Computed values

## vanadium nickel silicide VNi6Si (P4/mmm), platinum substitutional on nickel (next to 8 Ni and 4 Si), 16.7% Pt-doped
r2SCAN results
remark: doubtful: the average over energy may be far from the value at the Fermi level itself, and can even change the other way
near-Fermi-level density of states (DOS, window half-width ≈ 0.4 eV): 0.830 states/eV per atom

## ordered Hf0.5Ti0.5VN2 (R3m), (11-20)-oriented surface, film 4.5 angstroms in thickness
HSE06 results
calculated electronic band gap: 0.00 eV

## Pd4CuIn intermetallic (C2/m)
PBEsol results
remark: without LO-TO splitting
top zone-centre optical mode: 216 1/cm

## titanium germanide Ti3Ge (I4/mmm), tin substitutional on germanium, sublattice concentration 1/9
SevenNet-0 (machine-learned potential) results
substitution energy: 0.46 eV

## W3Mo3Cr2N8 (P3m1)
MACE-MPA-0 (machine-learned potential) results
c44: 186.4 GPa
νH: 0.300

## InSb3Se6 (P2_1/m)
PBEsol results
minimum interatomic distance: 2.632 Å

## Ti3TaRu4 intermetallic (P4/mmm), neutral tantalum antisite on the titanium site (8-fold site), supercell size: 32 atoms, reference: pure elements
r²SCAN+D3(BJ)+SOC results
remark: doubtful: it includes the strain energy of another functional's geometry
E_form: 0.88 eV

## In3GaAs2Sb2 (Amm2), Al substituting for In (site 2 of 2), 1 in 12
r2SCAN results
a: 4.367 Å
b lattice parameter: 8.801 Å
lattice parameter c: 12.42 Å
average bond length at the dopant site (4 nearest neighbors): 2.572 Å
volume change per atom: -1.434 %

## Cu4Ag2AsPS8 (Pm)
PBEsol results
hole effective mass mh* harmonically averaged over directions: 0.669 m₀
50th-percentile optical transition energy: 3.423 eV
mixing enthalpy with respect to Pmn21 AgCu2PS4 and Pmn21 AgCu2AsS4: 2.009 meV per atom

## Zr6MnSnPb intermetallic (P-6)
LDA results
near-Fermi-level density of states (DOS, window half-width ≈ 0.4 eV): 1.003 states/eV per atom
mixing enthalpy with respect to P-62m Zr6MnSn2 and P-62m Zr6MnPb2: -0.250 meV per atom

## tantalum tungsten boride Ta2WB2 (P4/mbm), (100)-oriented surface, film 9.1 angstroms in thickness
r²SCAN+SOC results
calculated electronic band gap: 0.00 eV

## PbSnS2 (P1)
B3PW91 results
remark: doubtful
calculated energy gap between occupied and unoccupied states: 0.093 eV

## YAuCuIn (F-43m), (110) surface, 9.5 Å film
HSE06 results
work function Φ: 3.90 eV

## CrGeO4 (I41md)
HSE06 results
remark: doubtful
calculated electronic band gap: 1.11 eV

## Al2InNP2 (Imm2)
PBEsol+D3(BJ) results
volume: 17.8 Å³ per atom

## CuTiGeSi (P4/nmm), neutral copper antisite on the silicon site, 32 atoms per supercell
LDA results
near-Fermi-level density of states (DOS, window half-width ≈ 0.4 eV): 0.485 states/eV per atom

## NbNi2 intermetallic (Cmcm), (110)-oriented surface, film 7.7 angstroms in thickness
HSE06 results
work function Φ: 3.52 eV

## ordered Mo0.25W0.75Pt2 (Immm)
PBEsol results
near-Fermi-level density of states (DOS, window half-width ≈ 0.4 eV): 0.735 states/eV per atom
mixing enthalpy with respect to P6/mmm MoPt2 and P6/mmm WPt2: -0.848 meV per atom

## SrAuBi intermetallic (P-6m2), (11-20)-oriented surface, film 14.3 angstroms in thickness
HLE17 results
work function Φ: 3.98 eV

## scandium iron silicide ScFe4Si2 (P4_2/mnm), (001)-oriented surface, film 3.7 angstroms in thickness
HISS results
net magnetization: 1.86 μB per atom

## TaW5Au2 intermetallic (P-4m2)
HSE12 results
near-Fermi-level density of states (DOS, window half-width ≈ 0.4 eV): 0.618 states/eV per atom

## Li3NpO4 (Fmmm), Mg substituting for Li (site 1 of 3), 1 in 12
PBEsol results
a: 6.323 Å
b lattice parameter: 8.216 Å
lattice parameter c: 12.79 Å
average bond length at the dopant site (6 nearest neighbors): 2.129 Å
volume change per atom: 0.719 %

## PtAuAg2 (C2/m), (010) surface, 7.1 Å film
LDA results
remark: doubtful: it includes the strain energy of another functional's geometry
surface energy γ: 1.82 J m⁻²

## TaWMo14 intermetallic (P4/mmm), niobium substitutional on molybdenum (site 3 of 5), sublattice concentration 1/28
SevenNet-0 (machine-learned potential) results
substitution energy: -0.57 eV

## Rh4Ni intermetallic (C2/m)
optB88-vdW results
near-Fermi-level density of states (DOS, window half-width ≈ 0.4 eV): 1.489 states/eV per atom
spin polarization near EF: -4.92 %
largest atomic spin magnetic moment: 0.339 μ_B

## LuO2 (C2/m), (010) surface, 5.3 Å film
r²SCAN+SOC results
surface energy γ: 1.68 J m⁻²

## cinnabar (mercury sulfide) (P3_221), tungsten substitutional on mercury, sublattice concentration 1/12
LDA results
net μ_spin per cell: 1.999 μ_B
largest atomic spin magnetic moment: 1.107 μ_B

## PtAu intermetallic (Cmmm), (100)-oriented surface, film 9.7 angstroms in thickness
HSE06 results
calculated electronic band gap: 0.00 eV
experimental value: bulk Au0.5Pt0.5 (alloy): band gap = 0 eV (metallic, no gap)

## plutonium ruthenium silicide PuRu2Si2 (I4/mmm), hafnium substitutional on plutonium, sublattice concentration 1/5
PBEsol+SOC results
near-Fermi-level density of states (DOS, window half-width ≈ 0.4 eV): 1.229 states/eV per atom
net μ_spin per cell: 17.48 μ_B
largest atomic spin magnetic moment: 4.389 μ_B
maximum absolute m_orb over all atomic sites: 2.623 μ_B

## K2NaCdF6 (I4/m)
PBEsol results
E_f: -2.31 eV per atom

## calcium indium germanide Ca3In4Ge2 (P31m), neutral indium monovacancy (12-fold site), 27 atoms per supercell
HSE12 results
near-Fermi-level density of states (DOS, window half-width ≈ 0.4 eV): 0.246 states/eV per atom

## Ca3Mg4 intermetallic (I4/mmm), (101)-oriented surface, film 11.1 angstroms in thickness
r2SCAN results
avg. NN distance rNN: 3.217 Å
vertical distance between the film's topmost and bottommost nuclei: 10.22 Å
minimum interatomic distance: 3.016 Å